First-principles data

## SF$_{4}$ on amorphous HfO$_{2}$ with 6.7 OH/nm², coverage 0.84 per nm², intact
ωB97M-V//r2SCAN+rVV10 results
remark: not checked against measurements; one small patch, and a learned potential made the glass
binding energy to the surface (negative if bound): -0.98 eV

## H$_{2}$O on Si(100)(2×1) with a single OH and a single H on each dimer, the OH groups aligned on one side of the row, coverage 0.85 per nm², intact
CCSD(T)-corrected RPA+rSE//r2SCAN+rVV10 results
remark: not checked against measurements
binding energy to the surface (negative if bound): -0.62 eV

## EtNH2 adsorbed on bare Co(0001), coverage 1.19 per nm², intact
r2SCAN+rVV10 results
remark: this method missed its lab check
binding energy to the surface (negative if bound): -1.22 eV

## HfCl$_{4}$ on the bare GaP(110) surface, coverage 0.80 per nm², intact
RPBE-D3//r2SCAN+rVV10 results
remark: the same calculation in r2SCAN+rVV10 missed its lab check
binding energy to the surface (negative if bound): -1.08 eV

## SiBr3CH3 adsorbed on Mo(110)
rev-vdW-DF2 results
remark: this method missed its lab check
ΔE$_{ads}$ (negative for stable adsorption): -1.03 eV
E$_{f}$ (vs. CH$_{4}$(g), SiH$_{4}$(g), HBr(g), H$_{2}$(g)): -3.27 eV

## 1,3-cyclohexadiene adsorbed on hydroxylated α-Al2O3(0001), with 15.3 bridging OH per nm², coverage 0.73 per nm², intact
HSE06-D3//r2SCAN+rVV10 results
remark: not checked against measurements
binding energy to the surface (negative if bound): -0.69 eV

## HF adsorbed on hydroxylated β-Ga2O3(010), with 5.8 terminal OH and 5.8 bridging OH per nm², coverage 0.73 per nm², intact
RPA+rSE@PBEsol//r2SCAN+rVV10 results
remark: not checked against measurements; at best metastable, as a reacted form is lower in r2SCAN+rVV10
binding energy to the surface (negative if bound): -0.73 eV

## surface-bound SiH$_{3}$CH$_{3}$ on silicon-terminated NiSi$_{2}$(111)
optB88-vdW//rev-vdW-DF2 results
remark: the same calculation in rev-vdW-DF2 missed its lab check
ΔE$_{ads}$ (negative for stable adsorption): -0.35 eV
E$_{f}$ [CH$_{4}$(g)/SiH$_{4}$(g)/H$_{2}$(g) reference]: -0.10 eV

## tricarbonyl(2,3-dimethylbutadiene)ruthenium adsorbed on hydroxylated monoclinic ZrO2(-111), with 4.5 bridging OH per nm², coverage 0.75 per nm², intact
HSE06-D3//r2SCAN+rVV10 results
remark: not checked against measurements
binding energy to the surface (negative if bound): -1.12 eV

## WOCl$_{4}$ on Ru(0001) with every fcc hollow filled by H, coverage 0.99 per nm², intact
vdW-DF2 results
remark: not checked against measurements
binding energy to the surface (negative if bound): -0.60 eV

## O$_{2}$ on F-functionalized α-cristobalite SiO$_{2}$(101) (4.9 F per nm²), coverage 0.61 per nm², intact
rev-vdW-DF2//r2SCAN+rVV10 results
remark: not checked against measurements
binding energy to the surface (negative if bound): -0.10 eV

## CH$_{3}$ on Al/Ir-terminated IrAl(110)
RPBE//rev-vdW-DF2 results
remark: the same calculation in rev-vdW-DF2 missed its lab check
ΔE$_{ads}$ (negative for stable adsorption): -1.58 eV
formation energy (reference species: CH$_{4}$(g), H$_{2}$(g)): 0.80 eV

## H2O adsorbed on β-Si3N4(10-10) with 4.5 NH2 and 4.5 NH per nm², coverage 0.76 per nm², intact
ωB97M-V//r2SCAN+rVV10 results
remark: not checked against measurements
binding energy to the surface (negative if bound): -0.54 eV

## HfCp(NMe2)3 adsorbed on bare monoclinic WO3(001), coverage 0.92 per nm², intact
rev-vdW-DF2//r2SCAN+rVV10 results
remark: not checked against measurements; the gap nearly closes, so it's sensitive to the cell and method
binding energy to the surface (negative if bound): -1.86 eV

## AlCl3 adsorbed on GaN(0001) with 3/4 ML F (three F per four top Ga atoms), non-dissociative adsorption, θ = 0.95 nm⁻²
rev-vdW-DF2//r2SCAN+rVV10 results
remark: not checked against measurements; partly dissociated, with a bond stretched by over 18%; the slab has an unscreened polarization field; counts from the monomer, though the vapour can be largely dimers; at best metastable, as a reacted form is lower in r2SCAN+rVV10; a bond of the surface opens
binding energy to the surface (negative if bound): -3.12 eV

## SiH3Br adsorbed on Si-terminated tetragonal MoSi2(112)
rev-vdW-DF2 results
remark: this method missed its lab check
ΔE$_{ads}$ (negative for stable adsorption): -0.40 eV
E$_{f}$ [SiH$_{4}$(g)/HBr(g)/H$_{2}$(g) reference]: -1.14 eV

## WCl4 adsorbed on W(110)
r2SCAN+rVV10//rev-vdW-DF2 results
remark: the same calculation in rev-vdW-DF2 missed its lab check
ΔE$_{ads}$ (negative for stable adsorption): -5.60 eV
ΔE$_{f}$ (vs. W(s), HCl(g), H$_{2}$(g)): -5.68 eV

## atomic F coadsorbed with a pre-existing C adlayer (7.4 atoms nm⁻²) on Al-terminated RuAl(100), 1.07 nm² cell
r2SCAN+rVV10//rev-vdW-DF2 results
remark: the same calculation in rev-vdW-DF2 missed its lab check on clean surfaces; the surface itself rearranges; the layer rearranges into a lower form than its reference; the layer has a lower arrangement that the search missed; the search may have missed a lower arrangement of the layer
ΔE$_{ads}$ (negative for stable adsorption): -5.75 eV
change in adsorbate binding energy from the clean surface (positive = weakened, negative = strengthened): -0.04 eV

## SiH(NMe2)3 adsorbed on bare Rh(111), coverage 1.01 per nm², intact
r2SCAN+rVV10 results
remark: this method missed its lab check; partly dissociated, with a bond stretched by over 18%; at best metastable, as a reacted form is lower in r2SCAN+rVV10
binding energy to the surface (negative if bound): -2.67 eV

## AlCl3 adsorbed on hydroxylated MgO(111), with 13.1 bridging OH per nm², coverage 1.09 per nm², intact
ωB97M-V//r2SCAN+rVV10 results
remark: not checked against measurements; counts from the monomer, though the vapour can be largely dimers
binding energy to the surface (negative if bound): -2.95 eV

## clean alpha-phase MoO$_{3}$(010) substrate after Mo(C$_{6}$H$_{6}$)$_{2}$ adsorption, coverage 0.77 per nm², intact
RPBE-D3//r2SCAN+rVV10 results
remark: not checked against measurements; its spin isn't that in which it was relaxed; the gap nearly closes, so it's sensitive to the cell and method; at best metastable, as a reacted form is lower in r2SCAN+rVV10
binding energy to the surface (negative if bound): -1.92 eV

## EtSH adsorbed on fluorinated anatase TiO2(101), with 5.2 terminal F and 5.2 bridging F per nm², coverage 0.86 per nm², intact
r2SCAN+rVV10 results
remark: not checked against measurements; the gap nearly closes, so it's sensitive to the cell and method
binding energy to the surface (negative if bound): -0.36 eV

## AlCl3 on the clean wurtzite ZnO(10-10) surface, non-dissociative adsorption, θ = 0.75 nm⁻²
HSE06-D3//r2SCAN+rVV10 results
remark: not checked against measurements; counts from the monomer, though the vapour can be largely dimers
binding energy to the surface (negative if bound): -3.89 eV

## SiBrI$_{3}$ adsorbed on Si-terminated t-WSi$_{2}$(112)
optB88-vdW//rev-vdW-DF2 results
remark: the same calculation in rev-vdW-DF2 missed its lab check; an adsorbate has partly split; some starts fell apart, so it may be short-lived
ΔE$_{ads}$ (negative for stable adsorption): -2.22 eV
E$_{f}$ (vs. HBr(g), SiH$_{4}$(g), HI(g), H$_{2}$(g)): -5.04 eV